With SevenNet-l3i5 (machine-learned potential), we obtain for TiTaNb3Ru5 (Pm) a lowest q = 0 optical phonon frequency ν_opt (minus sign if imaginary) of 28.76 cm^-1.